First-principles data

Task: estimate the PBE result for orthorhombic NiSi(001) surface (space group Pmmn) (14.0-Å-thick slab) (remark: doubtful: it includes the strain energy of another functional's geometry).
Answer: surface energy 1.83 J/m^2

Task: estimate the CHGNet 0.3.0 (machine-learned potential) result for the (11-20) surface of Ca2N (space group R-3m) (8.9 Å film).
Answer: surface energy 0.59 J/m^2

Q: What does WC give for monoclinic YNbO4(001) surface (space group P2/c) (10.5-Å-thick slab) (remark: doubtful: it includes the strain energy of another functional's geometry)?
A: The surface energy is 1.01 J/m^2.

Task: estimate the PET-OMat-S (machine-learned potential) result for the (11-20) surface of WC-type NbN (space group P-6m2) (11.8 Å film).
Answer: surface energy 2.72 J/m^2

Q: What does PET-MAD-S 1.6 (machine-learned potential) give for the (10-10) surface of TaN (space group P-62m) (10.6 Å film)?
A: The surface energy is 3.46 J/m^2.

Task: estimate the MACE-MPA-0 (machine-learned potential) result for rhombohedral NiCu2Al(11-20) surface (space group R-3m) (6.5-Å-thick slab).
Answer: surface energy 1.39 J/m^2

Task: estimate the r2SCAN+rVV10 result for orthorhombic TiNiGe2(010) surface (space group Pmn2_1) (11.5-Å-thick slab) (remark: doubtful: it includes the strain energy of another functional's geometry).
Answer: surface energy 1.39 J/m^2

Task: estimate the PBEsol result for rhombohedral Al2AsSb(11-20) surface (space group R3m) (6.3-Å-thick slab).
Answer: surface energy 0.70 J/m^2

Task: estimate the PET-OMAD-S (machine-learned potential) result for the (001) surface of Mg (space group Fm-3m) (6.8 Å film).
Answer: surface energy 0.73 J/m^2
Experiment gives Mg (P63/mmc) a mean surface energy of 0.79 J/m².

Q: What does r2SCAN give for trigonal PtPdNi2Si2(11-20) surface (space group P3m1) (3.9-Å-thick slab) (remark: doubtful: it includes the strain energy of another functional's geometry)?
A: The surface energy is 1.49 J/m^2.

Task: estimate the WC result for trigonal Ga2CO(11-20) surface (space group P3m1) (5.0-Å-thick slab) (remark: doubtful: it includes the strain energy of another functional's geometry).
Answer: surface energy 1.41 J/m^2

Task: estimate the PET-OMAD-S (machine-learned potential) result for the (11-20) surface of Ga2PSb (space group P3m1) (6.2 Å film).
Answer: surface energy 0.52 J/m^2

Task: estimate the PBEsol result for the (100) surface of In5Sb4Bi (space group Imm2) (9.3 Å film).
Answer: surface energy 0.41 J/m^2

Q: What does PET-OMat-S (machine-learned potential) give for orthorhombic LaAu(010) surface (space group Cmcm) (11.4-Å-thick slab)?
A: The surface energy is 0.55 J/m^2.

Task: estimate the SevenNet-l3i5 (machine-learned potential) result for B1 NbC(001) surface (13.3-Å-thick slab).
Answer: surface energy 1.57 J/m^2
Measurements on NbC (Fm-3m) find a mean surface energy of 2.35 J/m².

Task: estimate the PBE result for the (100) surface of TaNbN (space group P4/nmm) (7.8 Å film).
Answer: surface energy 2.36 J/m^2

Task: estimate the PBE result for hexagonal HfOs2(10-10) surface (space group P6_3/mmc) (13.5-Å-thick slab).
Answer: surface energy 2.82 J/m^2

Q: What does LDA give for β-MgPd3(111) surface (4.5-Å-thick slab) (remark: doubtful: it includes the strain energy of another functional's geometry)?
A: The surface energy is 1.67 J/m^2.

Task: estimate the LDA result for MoSi2-type FeAl2(100) surface (space group I4/mmm) (5.9-Å-thick slab) (remark: doubtful).
Answer: surface energy 2.87 J/m^2

Task: estimate the PBEsol result for cubic Ta(110) surface (space group Im-3m) (13.9-Å-thick slab).
Answer: surface energy 2.58 J/m^2
Measurements on Ta (Im-3m) find a mean surface energy of 2.5 J/m² (solid at melting point).

Task: estimate the PBE result for cubic Ta4InTe4Se4(001) surface (space group F-43m) (16.8-Å-thick slab).
Answer: surface energy 0.17 J/m^2

Task: estimate the MACE-MPA-0 (machine-learned potential) result for cubic Te(111) surface (space group Pm-3m) (7.3-Å-thick slab).
Answer: surface energy 0.30 J/m^2

Q: What does r2SCAN give for tetragonal ScAu2(100) surface (space group I4/mmm) (5.3-Å-thick slab) (remark: doubtful: it includes the strain energy of another functional's geometry)?
A: The surface energy is 1.74 J/m^2.

Q: What does MACE-MPA-0 (machine-learned potential) give for orthorhombic AlBN2(010) surface (space group Pmc2_1) (10.0-Å-thick slab)?
A: The surface energy is 2.26 J/m^2.

Q: What does PBE give for the (010) surface of Ti2HfCN2 (space group Immm) (4.4 Å film)?
A: The surface energy is 1.47 J/m^2.

Task: estimate the LDA result for rhombohedral CsICl2(11-20) surface (space group R-3m) (6.0-Å-thick slab).
Answer: surface energy 0.13 J/m^2

Task: estimate the SCAN result for the (001) surface of rock-salt NaCl (space group Fm-3m) (11.2 Å film) (remark: doubtful: it includes the strain energy of another functional's geometry).
Answer: surface energy 0.21 J/m^2
In the lab, it shows a surface energy of 0.3 J/m² ((001) face, extrapolated to 0 K, cleavage or contact angle).

Task: estimate the PBEsol result for the (11-20) surface of InGaP2 (space group P3m1) (6.0 Å film).
Answer: surface energy 0.69 J/m^2

Q: What does WC give for orthorhombic HfZrO4(010) surface (space group Cmmm) (6.9-Å-thick slab) (remark: doubtful: it includes the strain energy of another functional's geometry)?
A: The surface energy is 0.91 J/m^2.

Q: What does SevenNet-l3i5 (machine-learned potential) give for B2 FeAl(110) surface (10.2-Å-thick slab)?
A: The surface energy is 1.55 J/m^2.

Q: What does PBEsol give for orthorhombic CoNiCu(010) surface (space group Imm2) (7.0-Å-thick slab)?
A: The surface energy is 2.41 J/m^2.

Task: estimate the PBEsol result for hexagonal Sc4CdPb(11-20) surface (space group P-6m2) (10.0-Å-thick slab).
Answer: surface energy 1.16 J/m^2